[PBEsol] PtPdNi2Ge4 in Pm, -2.4% (001) biaxial strain: DOS near EF (about ±0.2 eV) = 0.299 states/eV per atom, E(ε) − E(0) = 13.17 meV atom⁻¹, mean in-plane stress σ∥ (positive = tensile) = -5.936 GPa
[PBEsol] nickel (Ni) in Im-3m: magnetization M = 0.5 Bohr magnetons per atom; vs lab value: Ni (bcc, Im-3m): saturation moment per atom 0.52 μB (film under 3.5 nm thick on GaAs(001))
[PBE] L10 MnGa in P4/mmm: formation energy = -0.1 eV atom⁻¹
[rigid-ion Morse (force field)] Si2GeO6 in C222, -0.8% biaxial strain in the (001) plane: V/N = 15 Å^3/atom
[rSCAN] TaNbO5 in P1 (remark: doubtful: the cell's symmetry or starting geometry may have kept it from a lower structure): calculated band gap = 2.1 eV
[PBEsol] Ba3BPO7 in P6_3mc: orientationally averaged effective hole mass (harmonic average) = 1.913 m₀
[PBEsol] Zn6S5Se in P3m1, -0.75% (0001) biaxial strain: εzz (z normal to the (0001) plane) = 0.486 %
[PBE] HfTi2NiSi4 in Pm: DOS near EF (about ±0.2 eV) = 0.516 states/eV per atom
[rev-vdW-DF2] ordered Mo0.5W0.5Se1.25Te0.75 in P3m1: orientationally averaged effective hole mass (harmonic average) = 1.354 m₀
[LDA] HgZn5Se6 in Pm, +2% biaxial strain in (001), no Poisson relaxation: electron effective mass = 0.05 m₀
[PET-OMAD-S (machine-learned potential)] Cd5Hg3Te8 in Cm: wavenumber of the lowest-lying optical phonon at the Brillouin zone centre (negative if imaginary) = 11.79 cm⁻¹
[r²SCAN+rVV10] Re2S3Se, sheet (remark: doubtful: the cells may differ in a second way, such as a distortion that only some of them made, so their differences needn't come from the stated change): DOS near EF (about ±0.2 eV) = 0.260 states/eV per atom
[PBEsol] ordered In0.5Ga0.5P0.5As0.5 in Pmm2: cell parameter a = 4.050 Å, cell length b = 4.077 Å, unit-cell edge length c = 5.799 Å, D_calc = 5.036 g/cm³, nearest-neighbor distance averaged over all atoms = 2.449 Å
[PBEsol] Sn3SSeTe in I4mm, +1% biaxial strain in the (100) plane: E(ε) − E(0) = 1.046 meV atom⁻¹, mean in-plane stress σ∥ (positive = tensile) = 0.623 GPa
[PBEsol] MnVPAs in P3m1: formation energy = -0.6 eV atom⁻¹
[PBEsol] NbRuCo2 in P4/mmm (remark: without LO-TO splitting): highest Γ-point phonon frequency = 240 cm⁻¹